First-principles data

* ordered Ga₀.₅Al₀.₅N [P3m1]: PET-OMAD-S (machine-learned potential) (remark: without LO-TO splitting) maximum zone-center phonon frequency (no LO-TO splitting) 692 1/cm